At the DFT (PBEsol) level, the (010) surface of NbW2Mo3 (Cmmm) (4.7 Å film) shows a density of states within about 0.2 eV of the Fermi level of 1.986 states/eV per atom. At the TM level, a (001)-oriented film of TaPd2 (about 12 Å thick, with silver in place of the outermost palladium) shows a density of states within about 0.2 eV of the Fermi level of 1.063 states/eV per atom. According to PBEsol+SOC, a (11-20)-oriented film of LaIrAs2 (approximately 10 Å thick, indexed in the unit cell of the ordered structure) has a density of states within about 0.2 eV of the Fermi level of 0.479 states/eV per atom. According to DFT (PBEsol), a (11-20)-oriented film of Pt2Zn4AlSi (thickness ≈ 10 Å, indices referred to the ordered cell, Rh substituted for the outermost Pt) has a density of states within about 0.2 eV of the Fermi level of 0.350 states/eV per atom. At the HSE06 hybrid DFT level, the (100) surface of Hf2Zr2CN (Cmmm) (3.8 Å film) shows a density of states within about 0.2 eV of the Fermi level of 0.733 states/eV per atom. At the r2SCAN meta-GGA level, a (100) film of LaTi2Ga4 (about 14 Å thick (on the ordered crystal's own axes), with In for the outermost Ga) shows a density of states within about 0.2 eV of the Fermi level of 1.015 states/eV per atom. At the r²SCAN+SOC level, ZrPtIn (110) (F-43m, no. 216) (9.0 Å thick film) shows a density of states within about 0.2 eV of the Fermi level of 0.978 states/eV per atom. At the r2SCAN meta-GGA level, Sc2AuAl3 (10-10) (P63/mmc, no. 194) (9.3 Å thick film) shows a density of states within about 0.2 eV of the Fermi level of 0.824 states/eV per atom. According to r2SCAN meta-GGA, La4Ag3Cu (110) (P4/mmm, no. 123) (13.1 Å thick film) (remark: doubtful) has a density of states within about 0.2 eV of the Fermi level of 0.925 states/eV per atom. At the r2SCAN meta-GGA level, RuRh2Pt6 (010) (C2/m, no. 12) (3.9 Å thick film) shows a density of states within about 0.2 eV of the Fermi level of 1.542 states/eV per atom. At the HSE03 level, Mn2CrCGe (100) (I4/mcm, no. 140) (5.2 Å thick film) shows a density of states within about 0.2 eV of the Fermi level of 0.282 states/eV per atom, a spin polarisation near the Fermi level of -34.02 % and a largest spin moment on one atom of 3.152 μB. At the DFT (PBEsol) level, a (110) film of Cs2TlVF6 (about 13 Å thick) shows a density of states within about 0.2 eV of the Fermi level of 0.704 states/eV per atom, a spin polarisation near the Fermi level of 100 % and a largest spin moment on one atom of 1.704 μB. According to r2SCAN meta-GGA, Mn2Ga2Sn (10-10) (P-3m1, no. 164) (11.3 Å thick film) has a density of states within about 0.2 eV of the Fermi level of 0.439 states/eV per atom, a spin polarisation near the Fermi level of -14.77 % and a largest spin moment on one atom of 3.982 μB. At the HISS level, Nb3Ru4Al (P4/mmm, no. 123) shows a density of states within about 0.2 eV of the Fermi level of 0.470 states/eV per atom. At the r²SCAN+D3(BJ) level, a sheet of V2Sn2S3Se5 (Cm) (1 layer) shows a density of states within about 0.2 eV of the Fermi level of 0.269 states/eV per atom, a spin polarisation near the Fermi level of 56.55 % and a largest spin moment on one atom of 1.228 μB. According to r²SCAN+rVV10, the (010) surface of FeSb2 (Pnnm) (6.4 Å film) has a density of states within about 0.2 eV of the Fermi level of 0.560 states/eV per atom, a spin polarisation near the Fermi level of 26.96 % and a largest spin moment on one atom of 2.208 μB. At the vdW-DF2 level, Pt3Cu (P4/mmm) shows a density of states within about 0.2 eV of the Fermi level of 1.390 states/eV per atom and a mean Fermi velocity of 3.314 10⁵ m/s. According to optB88-vdW, ZrAg5 (110) (C2/m, no. 12) (11.0 Å thick film) has a density of states within about 0.2 eV of the Fermi level of 0.519 states/eV per atom. According to DFT-LDA, HfRuPtSi2 (100) (I-4m2, no. 119) (3.9 Å thick film) (remark: doubtful) has a density of states within about 0.2 eV of the Fermi level of 0.413 states/eV per atom. According to r2SCAN meta-GGA, a (101)-oriented film of Fe4CoSi (thickness ≈ 11 Å, indices referred to the ordered cell, Mn substituted for the outermost Fe) has a density of states within about 0.2 eV of the Fermi level of 0.474 states/eV per atom, a spin polarisation near the Fermi level of -29.89 % and a largest spin moment on one atom of 3.986 μB. At the DFT (PBEsol) level, BaZnP (C2/m, no. 12) shows a density of states within about 0.2 eV of the Fermi level of 0.209 states/eV per atom. At the MS-PBEl level, Si3C (001) (Cmcm, no. 63) (6.6 Å thick film) shows a density of states within about 0.2 eV of the Fermi level of 0.526 states/eV per atom. At the HSE06 hybrid DFT level, Y4PtZn2Al (R-3m, no. 166) shows a density of states within about 0.2 eV of the Fermi level of 0.410 states/eV per atom. According to vdW-DF3-opt1, BaCuAlSi2 (100) (I-4m2, no. 119) (4.3 Å thick film) has a density of states within about 0.2 eV of the Fermi level of 0.531 states/eV per atom. According to AM05, BaCaAu2 (110) (P4/mmm, no. 123) (10.6 Å thick film) (remark: doubtful) has a density of states within about 0.2 eV of the Fermi level of 0.638 states/eV per atom. According to r²SCAN+SOC, YbCu2Si2 (100) (I4/mmm, no. 139) (7.8 Å thick film) has a density of states within about 0.2 eV of the Fermi level of 2.024 states/eV per atom. According to r²SCAN+SOC, NbW2Mo4 (100) (Fmmm, no. 69) (7.9 Å thick film) has a density of states within about 0.2 eV of the Fermi level of 0.847 states/eV per atom. According to r²SCAN+SOC, Ir4Pt5 (110) (I4/mmm, no. 139) (11.7 Å thick film) has a density of states within about 0.2 eV of the Fermi level of 1.379 states/eV per atom. At the HSE06 hybrid DFT level, a (10-10)-oriented film of AuCu5 (film thickness ca. 12 Å, Miller–Bravais indices {11-20} in the hexagonal parent, Zn substitution at the outermost Cu positions) shows a density of states within about 0.2 eV of the Fermi level of 0.287 states/eV per atom. According to DFT-LDA, a free-standing 2D crystal of Ti2PS2 (R-3m, no. 166) (2 monolayers) has a density of states within about 0.2 eV of the Fermi level of 0.479 states/eV per atom. At the rVV10 level, Pd2Te2SeS (P3m1, no. 156) shows a density of states within about 0.2 eV of the Fermi level of 0.433 states/eV per atom, a shear modulus (Hill average) of 19.70 GPa, a Young's modulus (Hill average) of 53.52 GPa, an elastic constant C11 of 115.5 GPa, an elastic constant C12 of 52.35 GPa and an elastic constant C13 of 43.93 GPa. At the TM level, Ta2Ru3Al (101) (P4/mmm, no. 123) (11.8 Å thick film) shows a density of states within about 0.2 eV of the Fermi level of 0.562 states/eV per atom.